Relaxed structures from a DFT study of As on N's site at the threading edge (a-type) dislocation in GaN (P63mc)

They can include metastable forms and reference structures, such as a clean host or a free molecule. Learned potentials proposed many of the starting structures, and made any amorphous part.

The defect in the dipole's cell (AsGa340N339, charge -2), relaxed in r2SCAN:
680
Lattice="27.1075 0 -0.0001 1.6682 27.6389 -0.0003 0 0 10.3674" pbc="T T T"
Ga 16.055 0.327 0
Ga 26.221 0.362 0
Ga 2.52 0.541 -0.001
Ga 12.661 0.525 0
Ga 5.916 0.696 0
Ga 9.276 0.693 0
Ga 0.724 3.092 -0.001
Ga 4.142 3.289 -0.001
Ga 7.604 3.464 0
Ga 10.726 17.369 -0.001
Ga 9.204 20.164 -0.001
Ga 22.772 25.015 0.004
Ga 19.302 25.211 0.012
Ga 15.912 25.399 -0.001
Ga 21.333 19.348 0.071
Ga 20.55 22.471 0.128
N 18.035 8.436 1.946
N 21.161 8.373 1.946
N 24.295 8.401 1.946
N 27.407 8.524 1.946
N 14.946 8.583 1.946
N 3.336 8.747 1.939
N 11.931 8.799 1.936
N 6.16 9.154 1.892
N 9.117 9.188 1.888
N 19.644 11.187 1.936
N 22.707 11.157 1.934
N 16.613 11.334 1.938
N 25.76 11.251 1.937
N 1.655 11.467 1.936
N 13.623 11.543 1.937
N 4.587 11.78 1.924
N 10.691 11.822 1.923
N 7.635 11.922 1.919
N 21.183 13.929 1.92
N 24.215 13.968 1.923
N 18.179 14.079 1.926
N 27.2 14.191 1.928
N 15.201 14.301 1.934
N 3.058 14.465 1.932
N 12.226 14.522 1.934
N 6.099 14.626 1.932
N 9.18 14.643 1.933
N 22.704 16.653 1.904
N 19.717 16.791 1.902
N 25.66 16.891 1.907
N 16.766 17.057 1.927
N 1.518 17.176 1.932
N 4.557 17.346 1.937
N 13.772 17.254 1.936
N 7.641 17.411 1.939
N 10.726 17.379 1.939
N 21.278 19.491 1.893
N 24.099 19.53 1.87
N 18.394 19.802 1.908
N 27.009 19.879 1.925
N 15.388 19.983 1.933
N 2.959 20.055 1.936
N 6.07 20.149 1.943
N 12.316 20.109 1.942
N 9.2 20.167 1.944
N 25.015 22.489 1.914
N 17.273 22.621 1.934
N 28.258 22.693 1.929
N 4.386 22.83 1.947
N 14.055 22.789 1.946
N 19.444 0.141 1.967
N 22.798 0.144 1.968
N 16.044 0.312 1.966
N 26.222 0.324 1.963
N 2.523 0.512 1.963
N 12.653 0.504 1.964
N 5.916 0.679 1.968
N 9.271 0.679 1.969
N 17.819 2.915 1.963
N 21.13 2.864 1.961
N 24.451 2.909 1.962
N 0.726 3.061 1.963
N 14.458 3.071 1.964
N 4.144 3.258 1.967
N 11.056 3.274 1.968
N 7.603 3.458 1.981
N 19.519 5.618 1.956
N 22.769 5.608 1.956
N 16.257 5.708 1.959
N 26.044 5.68 1.958
N 2.268 5.842 1.963
N 12.945 5.879 1.963
N 5.686 6.116 1.975
N 9.534 6.154 1.974
N 20.441 22.463 1.972
N 7.616 22.898 1.951
N 10.837 22.883 1.951
N 22.788 24.969 1.976
N 19.273 25.207 1.973
N 26.3 25.224 1.958
N 2.592 25.421 1.955
N 15.89 25.386 1.959
N 5.94 25.569 1.958
N 9.248 25.618 1.96
N 12.552 25.552 1.959
Ga 19.468 1.988 2.591
Ga 22.791 1.993 2.591
Ga 16.107 2.139 2.594
Ga 26.171 2.153 2.593
Ga 2.47 2.343 2.595
Ga 12.719 2.338 2.595
Ga 5.901 2.531 2.598
Ga 9.302 2.534 2.598
Ga 21.141 4.704 2.591
Ga 24.419 4.749 2.591
Ga 17.869 4.755 2.591
Ga 0.637 4.89 2.593
Ga 14.561 4.902 2.592
Ga 4.03 5.087 2.599
Ga 11.18 5.107 2.597
Ga 7.596 5.317 2.635
Ga 22.736 7.448 2.591
Ga 16.441 7.547 2.592
Ga 19.579 7.459 2.591
Ga 25.891 7.518 2.592
Ga 1.905 7.662 2.595
Ga 13.347 7.699 2.594
Ga 4.932 7.875 2.596
Ga 10.343 7.909 2.593
Ga 21.168 10.211 2.588
Ga 24.258 10.239 2.589
Ga 18.088 10.276 2.59
Ga 15.052 10.427 2.59
Ga 27.324 10.363 2.591
Ga 3.224 10.585 2.59
Ga 12.06 10.639 2.588
Ga 6.143 10.946 2.59
Ga 9.142 10.973 2.588
Ga 19.645 13.021 2.583
Ga 22.707 12.988 2.582
Ga 25.762 13.084 2.586
Ga 16.632 13.178 2.585
Ga 1.651 13.308 2.586
Ga 13.649 13.389 2.586
Ga 4.616 13.594 2.59
Ga 10.676 13.633 2.591
Ga 7.643 13.72 2.591
Ga 21.174 15.753 2.569
Ga 24.232 15.789 2.58
Ga 18.183 15.919 2.579
Ga 27.213 16.026 2.582
Ga 15.218 16.15 2.583
Ga 3.077 16.295 2.588
Ga 6.112 16.445 2.591
Ga 12.222 16.351 2.59
Ga 9.178 16.462 2.591
Ga 22.657 18.47 2.569
Ga 19.781 18.643 2.561
Ga 25.638 18.701 2.59
Ga 16.852 18.908 2.576
Ga 1.476 19.013 2.586
Ga 13.827 19.092 2.586
Ga 4.533 19.175 2.589
Ga 7.639 19.239 2.59
Ga 10.748 19.209 2.589
Ga 18.861 21.601 2.577
Ga 26.735 21.694 2.59
Ga 15.634 21.81 2.577
Ga 2.802 21.881 2.582
Ga 12.427 21.94 2.584
Ga 6.015 21.98 2.586
Ga 9.224 21.999 2.587
Ga 20.937 24.144 2.62
Ga 24.617 24.281 2.598
Ga 17.541 24.429 2.577
Ga 28.048 24.505 2.587
Ga 14.188 24.616 2.584
Ga 4.296 24.658 2.586
Ga 7.603 24.732 2.588
Ga 10.888 24.718 2.587
Ga 22.779 26.847 2.591
Ga 19.373 27.011 2.599
Ga 26.215 27.049 2.592
Ga 2.524 27.246 2.591
Ga 15.98 27.211 2.59
Ga 5.916 27.407 2.591
Ga 12.6 27.391 2.59
Ga 9.261 27.461 2.591
Ga 7.648 8.438 2.718
Ga 23.818 21.21 2.675
N 21.141 4.719 4.549
N 24.419 4.77 4.549
N 22.735 7.449 4.539
N 16.449 7.54 4.537
N 19.581 7.457 4.539
N 25.886 7.518 4.537
N 1.89 7.656 4.533
N 13.368 7.684 4.533
N 4.902 7.852 4.525
N 10.381 7.881 4.522
N 7.653 8.148 4.512
N 21.167 10.198 4.53
N 24.263 10.227 4.531
N 18.083 10.259 4.531
N 27.332 10.348 4.531
N 15.046 10.405 4.532
N 3.237 10.565 4.529
N 12.052 10.616 4.528
N 6.161 10.902 4.508
N 9.13 10.931 4.505
N 19.637 12.997 4.52
N 22.711 12.97 4.519
N 25.774 13.069 4.523
N 16.617 13.15 4.526
N 1.671 13.284 4.527
N 13.63 13.361 4.529
N 4.636 13.567 4.522
N 10.661 13.606 4.522
N 7.646 13.697 4.519
N 21.168 15.724 4.495
N 24.235 15.782 4.507
N 18.169 15.888 4.515
N 27.228 16.004 4.521
N 15.198 16.117 4.526
N 3.095 16.271 4.526
N 12.206 16.327 4.529
N 6.12 16.427 4.528
N 9.173 16.444 4.529
N 22.658 18.478 4.471
N 19.744 18.591 4.482
N 25.631 18.695 4.51
N 16.82 18.868 4.518
N 1.484 18.992 4.525
N 13.811 19.071 4.532
N 4.541 19.162 4.533
N 7.64 19.23 4.536
N 10.741 19.197 4.535
N 23.706 21.315 4.486
N 18.741 21.586 4.524
N 26.741 21.698 4.525
N 15.602 21.808 4.541
N 2.815 21.885 4.538
N 12.416 21.941 4.542
N 6.021 21.983 4.542
N 9.222 22.002 4.543
N 24.624 24.329 4.547
N 17.532 24.465 4.549
N 28.054 24.534 4.549
N 14.182 24.639 4.55
N 4.301 24.681 4.549
N 7.605 24.749 4.55
N 19.464 2.012 4.557
N 22.796 2.023 4.556
N 16.11 2.157 4.558
N 26.176 2.192 4.553
N 2.474 2.381 4.558
N 12.717 2.37 4.559
N 5.904 2.557 4.567
N 9.3 2.557 4.568
N 17.871 4.77 4.55
N 0.634 4.917 4.551
N 14.568 4.918 4.552
N 4.029 5.117 4.561
N 11.184 5.132 4.561
N 7.601 5.328 4.594
N 20.996 24.127 4.58
N 10.885 24.734 4.55
N 22.783 26.88 4.565
N 19.388 27.01 4.568
N 26.224 27.096 4.553
N 15.976 27.246 4.555
N 2.53 27.286 4.553
N 5.921 27.436 4.556
N 12.596 27.419 4.557
N 9.261 27.484 4.557
Ga 21.253 19.7 5.044
Ga 22.674 16.71 5.14
Ga 20.659 22.119 5.072
Ga 19.446 0.144 5.182
Ga 22.795 0.159 5.179
Ga 16.066 0.304 5.184
Ga 26.215 0.353 5.183
Ga 2.519 0.542 5.184
Ga 12.663 0.525 5.183
Ga 5.916 0.697 5.184
Ga 9.276 0.694 5.184
Ga 17.822 2.925 5.181
Ga 21.129 2.873 5.181
Ga 24.449 2.928 5.181
Ga 0.722 3.09 5.182
Ga 14.469 3.083 5.182
Ga 4.142 3.289 5.183
Ga 11.061 3.3 5.182
Ga 7.604 3.464 5.184
Ga 19.521 5.623 5.179
Ga 22.767 5.616 5.179
Ga 16.265 5.713 5.178
Ga 26.038 5.693 5.178
Ga 2.259 5.856 5.175
Ga 12.958 5.883 5.173
Ga 5.687 6.139 5.172
Ga 9.534 6.181 5.17
Ga 18.038 8.43 5.18
Ga 21.161 8.372 5.18
Ga 24.292 8.4 5.18
Ga 27.401 8.518 5.182
Ga 14.955 8.568 5.181
Ga 3.328 8.729 5.183
Ga 11.944 8.776 5.181
Ga 6.194 9.099 5.163
Ga 9.092 9.133 5.16
Ga 19.641 11.182 5.177
Ga 22.707 11.156 5.178
Ga 25.763 11.248 5.179
Ga 16.61 11.321 5.179
Ga 1.662 11.453 5.18
Ga 13.618 11.522 5.179
Ga 4.607 11.755 5.177
Ga 10.676 11.795 5.176
Ga 7.638 11.899 5.176
Ga 21.181 13.934 5.168
Ga 24.213 13.98 5.171
Ga 18.175 14.074 5.172
Ga 27.208 14.182 5.177
Ga 15.194 14.282 5.175
Ga 3.073 14.447 5.179
Ga 12.215 14.503 5.18
Ga 6.106 14.612 5.18
Ga 9.177 14.629 5.181
Ga 19.733 16.816 5.157
Ga 25.652 16.897 5.18
Ga 16.77 17.039 5.168
Ga 1.52 17.163 5.175
Ga 13.772 17.238 5.179
Ga 4.56 17.335 5.181
Ga 7.641 17.403 5.183
Ga 10.724 17.368 5.183
Ga 24.04 19.587 5.189
Ga 18.417 19.776 5.152
Ga 26.985 19.877 5.169
Ga 2.946 20.05 5.181
Ga 15.404 19.972 5.174
Ga 6.066 20.147 5.183
Ga 12.323 20.103 5.182
Ga 9.201 20.165 5.183
Ga 24.973 22.481 5.223
Ga 17.297 22.626 5.173
Ga 28.242 22.697 5.189
Ga 4.38 22.84 5.181
Ga 14.066 22.794 5.179
Ga 7.616 22.906 5.182
Ga 10.842 22.89 5.182
Ga 22.781 24.966 5.184
Ga 19.336 25.122 5.18
Ga 26.278 25.248 5.191
Ga 2.581 25.446 5.182
Ga 15.913 25.4 5.178
Ga 5.937 25.588 5.182
Ga 9.251 25.633 5.182
Ga 12.562 25.567 5.181
N 21.313 19.46 7.031
N 22.799 0.151 7.15
N 16.057 0.29 7.148
N 26.229 0.337 7.145
N 2.525 0.514 7.147
N 12.658 0.499 7.148
N 17.82 2.912 7.146
N 21.128 2.863 7.145
N 24.451 2.912 7.146
N 0.729 3.066 7.146
N 14.463 3.063 7.147
N 19.518 5.618 7.14
N 22.769 5.608 7.14
N 16.257 5.706 7.142
N 26.045 5.682 7.142
N 2.269 5.845 7.146
N 12.947 5.876 7.147
N 18.034 8.435 7.13
N 21.16 8.372 7.129
N 24.295 8.401 7.129
N 27.408 8.525 7.129
N 14.947 8.583 7.13
N 3.336 8.749 7.122
N 11.932 8.798 7.12
N 6.16 9.155 7.076
N 9.117 9.188 7.072
N 19.642 11.184 7.118
N 22.706 11.155 7.118
N 16.614 11.336 7.122
N 25.761 11.251 7.119
N 1.653 11.473 7.121
N 13.623 11.544 7.121
N 4.587 11.782 7.108
N 10.691 11.822 7.107
N 7.635 11.922 7.103
N 21.179 13.919 7.1
N 24.216 13.962 7.102
N 18.182 14.084 7.111
N 27.194 14.206 7.117
N 15.203 14.304 7.119
N 3.057 14.468 7.116
N 12.227 14.523 7.118
N 6.099 14.626 7.116
N 9.181 14.643 7.117
N 22.694 16.607 7.055
N 19.733 16.805 7.092
N 25.639 16.933 7.113
N 16.773 17.063 7.111
N 1.514 17.183 7.115
N 4.556 17.345 7.121
N 13.776 17.256 7.12
N 7.641 17.411 7.123
N 10.728 17.38 7.123
N 23.982 19.635 7.083
N 18.42 19.803 7.097
N 26.994 19.895 7.105
N 15.403 19.984 7.117
N 2.951 20.053 7.122
N 6.068 20.148 7.128
N 12.323 20.109 7.126
N 9.202 20.167 7.129
N 20.696 22.349 7.099
N 25.042 22.535 7.1
N 17.339 22.613 7.136
N 28.254 22.685 7.138
N 4.386 22.828 7.135
N 14.077 22.785 7.136
N 7.618 22.896 7.136
N 10.845 22.882 7.137
N 19.31 25.143 7.146
N 26.314 25.259 7.147
N 2.594 25.424 7.14
N 15.902 25.376 7.141
N 12.557 25.549 7.143
N 5.941 25.569 7.143
N 9.25 25.617 7.144
N 19.448 0.135 7.152
N 5.917 0.679 7.152
N 9.273 0.678 7.153
N 4.145 3.259 7.151
N 11.058 3.271 7.152
N 7.603 3.457 7.165
N 5.687 6.117 7.158
N 9.535 6.153 7.157
N 22.792 24.976 7.163
Ga 22.216 21.081 7.487
Ga 21.172 15.734 7.75
Ga 24.237 15.781 7.75
Ga 22.707 18.385 7.698
Ga 19.797 18.639 7.725
Ga 25.543 18.813 7.729
Ga 18.935 21.593 7.726
Ga 26.616 21.717 7.726
Ga 19.467 1.984 7.774
Ga 22.791 1.997 7.773
Ga 16.112 2.127 7.775
Ga 26.175 2.161 7.776
Ga 2.471 2.345 7.779
Ga 12.721 2.335 7.778
Ga 5.902 2.531 7.782
Ga 9.303 2.532 7.782
Ga 21.139 4.704 7.774
Ga 17.869 4.753 7.774
Ga 24.419 4.751 7.774
Ga 0.639 4.894 7.776
Ga 14.563 4.897 7.775
Ga 4.031 5.088 7.782
Ga 11.181 5.106 7.78
Ga 7.597 5.317 7.819
Ga 22.736 7.448 7.774
Ga 16.441 7.545 7.776
Ga 19.578 7.458 7.774
Ga 25.891 7.519 7.776
Ga 1.906 7.664 7.778
Ga 13.348 7.698 7.777
Ga 4.932 7.877 7.78
Ga 10.343 7.909 7.777
Ga 21.167 10.21 7.771
Ga 24.259 10.238 7.772
Ga 18.087 10.275 7.773
Ga 15.053 10.428 7.774
Ga 27.325 10.364 7.774
Ga 3.223 10.589 7.773
Ga 12.061 10.639 7.772
Ga 6.143 10.947 7.773
Ga 9.143 10.973 7.772
Ga 19.643 13.015 7.764
Ga 22.708 12.985 7.762
Ga 25.763 13.084 7.766
Ga 16.634 13.181 7.768
Ga 1.646 13.318 7.769
Ga 13.65 13.391 7.77
Ga 4.615 13.595 7.774
Ga 10.677 13.633 7.774
Ga 7.643 13.721 7.774
Ga 18.19 15.925 7.755
Ga 27.196 16.055 7.761
Ga 15.223 16.153 7.766
Ga 3.071 16.299 7.77
Ga 6.111 16.446 7.774
Ga 12.225 16.352 7.773
Ga 9.179 16.462 7.775
Ga 16.866 18.913 7.76
Ga 1.447 19.024 7.762
Ga 13.836 19.094 7.769
Ga 4.526 19.176 7.771
Ga 7.638 19.239 7.773
Ga 10.752 19.21 7.773
Ga 15.664 21.806 7.76
Ga 2.788 21.88 7.763
Ga 12.439 21.94 7.769
Ga 6.014 21.979 7.77
Ga 9.228 21.999 7.771
Ga 20.988 24.15 7.756
Ga 24.629 24.232 7.755
Ga 17.551 24.429 7.767
Ga 28.038 24.502 7.756
Ga 14.195 24.614 7.769
Ga 4.294 24.657 7.768
Ga 7.604 24.731 7.772
Ga 10.89 24.717 7.771
Ga 22.791 26.848 7.769
Ga 19.388 26.982 7.767
Ga 26.221 27.064 7.771
Ga 2.523 27.248 7.772
Ga 15.984 27.205 7.773
Ga 5.916 27.406 7.774
Ga 12.603 27.389 7.774
Ga 9.262 27.46 7.775
Ga 7.648 8.439 7.902
N 22.702 18.311 9.624
N 19.465 2.023 9.74
N 22.797 2.033 9.739
N 16.104 2.171 9.737
N 26.178 2.198 9.737
N 2.475 2.38 9.742
N 12.716 2.37 9.742
N 21.141 4.723 9.733
N 17.87 4.774 9.733
N 24.42 4.772 9.733
N 0.636 4.919 9.734
N 14.566 4.922 9.734
N 4.03 5.116 9.744
N 11.183 5.132 9.744
N 22.736 7.449 9.722
N 16.448 7.541 9.721
N 19.58 7.458 9.722
N 25.887 7.518 9.721
N 1.892 7.655 9.717
N 13.367 7.686 9.716
N 4.902 7.852 9.708
N 10.381 7.881 9.705
N 7.653 8.148 9.696
N 21.166 10.195 9.714
N 24.265 10.223 9.714
N 18.08 10.257 9.714
N 27.337 10.343 9.714
N 15.045 10.406 9.715
N 3.238 10.566 9.712
N 12.052 10.617 9.711
N 6.161 10.902 9.691
N 9.13 10.931 9.689
N 19.629 12.987 9.702
N 22.713 12.959 9.702
N 25.787 13.052 9.704
N 16.616 13.153 9.708
N 1.674 13.286 9.71
N 13.632 13.364 9.713
N 4.636 13.568 9.706
N 10.662 13.608 9.706
N 7.647 13.698 9.702
N 21.161 15.692 9.681
N 24.262 15.734 9.683
N 18.169 15.892 9.692
N 27.234 16.009 9.7
N 15.205 16.124 9.709
N 3.094 16.275 9.71
N 12.21 16.33 9.713
N 6.121 16.428 9.712
N 9.175 16.445 9.712
N 19.78 18.6 9.654
N 25.622 18.713 9.671
N 16.859 18.883 9.702
N 1.468 19.001 9.709
N 13.828 19.075 9.715
N 4.536 19.164 9.717
N 7.64 19.231 9.719
N 10.747 19.198 9.719
As 22.782 21.528 9.743
N 18.908 21.601 9.701
N 26.644 21.698 9.715
N 15.653 21.805 9.72
N 2.787 21.882 9.724
N 12.434 21.941 9.726
N 6.013 21.983 9.727
N 9.225 22.002 9.727
N 20.953 24.273 9.737
N 24.639 24.364 9.738
N 17.54 24.469 9.734
N 28.049 24.536 9.728
N 14.187 24.636 9.733
N 4.298 24.679 9.732
N 7.605 24.748 9.733
N 10.887 24.733 9.734
N 22.79 26.906 9.746
N 19.372 27.057 9.735
N 26.227 27.118 9.738
N 15.975 27.246 9.738
N 2.529 27.286 9.737
N 5.92 27.434 9.74
N 12.596 27.416 9.74
N 9.262 27.482 9.741
N 5.904 2.556 9.751
N 9.3 2.556 9.751
N 7.601 5.327 9.777
Ga 6.195 9.1 10.347
Ga 9.092 9.133 10.343
Ga 19.73 16.788 10.346
Ga 25.655 16.886 10.339
Ga 24.022 19.471 10.333
Ga 24.986 22.556 10.344
Ga 28.214 22.698 10.344
Ga 19.442 0.161 10.364
Ga 22.798 0.174 10.365
Ga 17.819 2.931 10.364
Ga 21.13 2.879 10.364
Ga 24.451 2.933 10.364
Ga 14.464 3.09 10.365
Ga 11.06 3.3 10.365
Ga 19.521 5.625 10.363
Ga 22.768 5.617 10.363
Ga 16.263 5.714 10.361
Ga 26.04 5.693 10.362
Ga 2.26 5.856 10.359
Ga 12.956 5.885 10.357
Ga 5.688 6.139 10.355
Ga 9.533 6.181 10.353
Ga 18.037 8.428 10.364
Ga 21.16 8.37 10.364
Ga 24.293 8.397 10.364
Ga 27.404 8.515 10.366
Ga 14.954 8.569 10.365
Ga 3.329 8.73 10.366
Ga 11.944 8.778 10.364
Ga 22.708 11.147 10.362
Ga 19.638 11.175 10.363
Ga 25.769 11.237 10.364
Ga 16.609 11.322 10.362
Ga 1.663 11.453 10.362
Ga 13.618 11.524 10.362
Ga 4.608 11.756 10.36
Ga 10.676 11.796 10.36
Ga 7.638 11.9 10.359
Ga 21.175 13.906 10.357
Ga 24.227 13.945 10.359
Ga 18.174 14.072 10.356
Ga 27.211 14.181 10.356
Ga 15.194 14.285 10.359
Ga 3.074 14.449 10.362
Ga 12.216 14.504 10.364
Ga 6.107 14.613 10.364
Ga 9.177 14.63 10.364
Ga 22.699 16.589 10.358
Ga 16.775 17.046 10.355
Ga 1.521 17.167 10.359
Ga 13.775 17.24 10.363
Ga 4.561 17.336 10.365
Ga 7.642 17.404 10.366
Ga 18.459 19.787 10.353
Ga 26.973 19.874 10.356
Ga 2.941 20.048 10.362
Ga 15.425 19.97 10.362
Ga 6.064 20.147 10.366
Ga 12.332 20.102 10.366
Ga 17.349 22.622 10.358
Ga 4.368 22.838 10.361
Ga 14.09 22.79 10.361
Ga 7.614 22.905 10.365
Ga 10.85 22.888 10.364
Ga 26.297 25.279 10.361
Ga 2.581 25.445 10.362
Ga 5.936 25.586 10.365
Ga 9.252 25.631 10.366
Ga 12.564 25.564 10.365
